First-principles data

Calculations on Hg4Mg5ZnS4Te6 (space group Pm) with r2SCAN meta-GGA (remark: doubtful: it includes the strain energy of another functional's geometry) yield an energy of mixing from Hg2Zn3S2Te3 and Hg2Mg3S2Te3 in the Cm structure of -8.209 meV/atom.